Task: estimate the binary-encounter-Bethe (BEB) theory on G0W0 levels//ωB97X-D3(BJ) result for gaseous Co(CO)(NO)(PMe3) (name: carbonyl(nitrosyl)(trimethylphosphine)cobalt) (remark: not checked against measurements; spin-contaminated).
Answer: total electron-impact ionization cross section at 8 eV 0.149 Å², total electron-impact ionization cross section at 10 eV 0.866 Å², total electron-impact ionization cross section at 12 eV 1.71 Å², total electron-impact ionization cross section at 15 eV 3.41 Å², total electron-impact ionization cross section at 20 eV 8.10 Å² and total electron-impact ionization cross section at 30 eV 15.3 Å²

Q: What does binary-encounter-Bethe (BEB) theory on G0W0 levels//ωB97X-D3(BJ) give for gaseous ReO (name: rhenium monoxide) (remark: not checked against measurements; a ground state's spin is unsure; lacks the spin-orbit correction)?
A: The total electron-impact ionization cross section at 8 eV is 0.00694 Å², the total electron-impact ionization cross section at 10 eV is 0.443 Å², the total electron-impact ionization cross section at 12 eV is 1.17 Å², the total electron-impact ionization cross section at 15 eV is 2.32 Å², the total electron-impact ionization cross section at 20 eV is 4.11 Å² and the total electron-impact ionization cross section at 30 eV is 6.15 Å².

Task: estimate the binary-encounter-Bethe (BEB) theory on G0W0 levels//ωB97X-D3(BJ) result for gaseous Ru(dmae) (name: (2-dimethylaminoethoxo)ruthenium) (remark: not checked against measurements; a ground state's spin is unsure).
Answer: total electron-impact ionization cross section at 8 eV 1.57 Å², total electron-impact ionization cross section at 10 eV 3.27 Å², total electron-impact ionization cross section at 12 eV 5.10 Å², total electron-impact ionization cross section at 15 eV 7.95 Å², total electron-impact ionization cross section at 20 eV 13.1 Å² and total electron-impact ionization cross section at 30 eV 20.0 Å²

Task: estimate the binary-encounter-Bethe (BEB) theory on G0W0 levels//ωB97X-D3(BJ) result for gaseous Al(PH3) (name: (phosphine)aluminium) (remark: not checked against measurements).
Answer: total electron-impact ionization cross section at 8 eV 1.23 Å², total electron-impact ionization cross section at 10 eV 2.51 Å², total electron-impact ionization cross section at 12 eV 3.69 Å², total electron-impact ionization cross section at 15 eV 5.30 Å², total electron-impact ionization cross section at 20 eV 7.62 Å² and total electron-impact ionization cross section at 30 eV 9.89 Å²

Task: estimate the binary-encounter-Bethe (BEB) theory on G0W0 levels//ωB97X-D3(BJ) result for gaseous ZrH3 (name: zirconium trihydride) (remark: not checked against measurements).
Answer: total electron-impact ionization cross section at 8 eV 0.0394 Å², total electron-impact ionization cross section at 10 eV 0.304 Å², total electron-impact ionization cross section at 12 eV 1.07 Å², total electron-impact ionization cross section at 15 eV 2.63 Å², total electron-impact ionization cross section at 20 eV 4.51 Å² and total electron-impact ionization cross section at 30 eV 6.36 Å²

Q: What does binary-encounter-Bethe (BEB) theory on Hartree-Fock orbitals with an ωB97M-V threshold give for gaseous Co(MeCp)(chd) (name: (1,3-cyclohexadiene)(methylcyclopentadienyl)cobalt) (remark: not checked against measurements; its ionization threshold is unsure)?
A: The total electron-impact ionization cross section at 8 eV is 0.204 Å², the total electron-impact ionization cross section at 10 eV is 1.05 Å², the total electron-impact ionization cross section at 12 eV is 2.33 Å², the total electron-impact ionization cross section at 15 eV is 4.81 Å², the total electron-impact ionization cross section at 20 eV is 10.3 Å² and the total electron-impact ionization cross section at 30 eV is 19.1 Å².

Q: What does binary-encounter-Bethe (BEB) theory on G0W0 levels//ωB97X-D3(BJ) give for gaseous ReO(OMe) (name: methoxooxorhenium) (remark: not checked against measurements)?
A: The total electron-impact ionization cross section at 8 eV is 0.0397 Å², the total electron-impact ionization cross section at 10 eV is 0.435 Å², the total electron-impact ionization cross section at 12 eV is 1.07 Å², the total electron-impact ionization cross section at 15 eV is 2.45 Å², the total electron-impact ionization cross section at 20 eV is 4.94 Å² and the total electron-impact ionization cross section at 30 eV is 8.41 Å².

Q: What does binary-encounter-Bethe (BEB) theory on G0W0 levels//ωB97X-D3(BJ) give for gaseous HfCp(OMe)2 (name: (cyclopentadienyl)dimethoxohafnium) (remark: not checked against measurements)?
A: The total electron-impact ionization cross section at 8 eV is 0.690 Å², the total electron-impact ionization cross section at 10 eV is 1.50 Å², the total electron-impact ionization cross section at 12 eV is 3.09 Å², the total electron-impact ionization cross section at 15 eV is 5.88 Å², the total electron-impact ionization cross section at 20 eV is 11.6 Å² and the total electron-impact ionization cross section at 30 eV is 19.6 Å².

Task: estimate the binary-encounter-Bethe (BEB) theory on G0W0 levels//ωB97X-D3(BJ) result for gaseous Ru(CO)3 (name: tricarbonylruthenium) (remark: not checked against measurements).
Answer: total electron-impact ionization cross section at 8 eV 0.0238 Å², total electron-impact ionization cross section at 10 eV 0.654 Å², total electron-impact ionization cross section at 12 eV 1.61 Å², total electron-impact ionization cross section at 15 eV 2.88 Å², total electron-impact ionization cross section at 20 eV 5.77 Å² and total electron-impact ionization cross section at 30 eV 10.3 Å²

Q: What does binary-encounter-Bethe (BEB) theory on G0W0 levels//ωB97X-D3(BJ) give for gaseous HfMe(NMe2) (name: (dimethylamido)(methyl)hafnium) (remark: not checked against measurements; the spin-orbit correction may lower a closed shell slightly too much)?
A: The total electron-impact ionization cross section at 8 eV is 1.06 Å², the total electron-impact ionization cross section at 10 eV is 2.30 Å², the total electron-impact ionization cross section at 12 eV is 3.71 Å², the total electron-impact ionization cross section at 15 eV is 5.92 Å², the total electron-impact ionization cross section at 20 eV is 9.84 Å² and the total electron-impact ionization cross section at 30 eV is 14.8 Å².

Q: What does binary-encounter-Bethe (BEB) theory on G0W0 levels//ωB97X-D3(BJ) give for gaseous Rh(C2H4)2 (name: bis(ethylene)rhodium) (remark: not checked against measurements)?
A: The total electron-impact ionization cross section at 8 eV is 0.296 Å², the total electron-impact ionization cross section at 10 eV is 1.50 Å², the total electron-impact ionization cross section at 12 eV is 3.02 Å², the total electron-impact ionization cross section at 15 eV is 5.54 Å², the total electron-impact ionization cross section at 20 eV is 9.79 Å² and the total electron-impact ionization cross section at 30 eV is 15.5 Å².

Q: What does binary-encounter-Bethe (BEB) theory on G0W0 levels//ωB97X-D3(BJ) give for gaseous Mn(iPr-amd) (name: (N,N'-diisopropylacetamidinato)manganese) (remark: not checked against measurements)?
A: The total electron-impact ionization cross section at 8 eV is 0.563 Å², the total electron-impact ionization cross section at 10 eV is 1.47 Å², the total electron-impact ionization cross section at 12 eV is 2.57 Å², the total electron-impact ionization cross section at 15 eV is 5.57 Å², the total electron-impact ionization cross section at 20 eV is 12.2 Å² and the total electron-impact ionization cross section at 30 eV is 21.7 Å².